{"formula": "chalcopyrite copper aluminum disulfide", "sg": "I-42d, #122", "experimental value": "band gap = 3.5 eV (chalcopyrite, direct)", "xc": "HSE", "calculated band gap [eV]": 3.19}
{"formula": "CaCdSn", "sg": "P63/mmc", "xc": "SG4", "atomic volume [Å^3/atom]": 25.6}
{"formula": "lanthanum diphosphide", "sg": "Fm-3m, #225", "xc": "AM05", "DOS within ~0.2 eV of EF [states/eV per atom]": 0.992, "average Fermi velocity [10⁵ m/s]": 5.499}
{"formula": "C₂₀H₂₈F₂O₄", "sg": "P2₁/c, #14", "xc": "rVV10", "lowest zone-centre optic mode frequency (negative when imaginary) [1/cm]": 33.63}
{"formula": "CuInBr₄", "sg": "C2/m, #12", "case": "+1.2% biaxial strain in the (100) plane", "xc": "PET-MAD-S 1.6+D3(BJ) (machine-learned potential)", "atomic volume [Å^3/atom]": 26.8}
{"formula": "ordered Ga₀.₇₅Al₀.₂₅P₀.₂₅As₀.₇₅", "sg": "P3m1, #156", "case": "+1% biaxial strain in the (10-10) plane", "xc": "r2SCAN+D3(BJ)", "calculated band gap [eV]": 1.27}
{"formula": "CaMgTi₂O₆", "sg": "Pmn2₁, #31", "xc": "r²SCAN", "atomic volume [Å^3/atom]": 10.5}
{"formula": "HfV4C4P", "sg": "I4/mmm", "xc": "DFT-LDA", "DOS within ~0.2 eV of EF [states/eV per atom]": 0.695}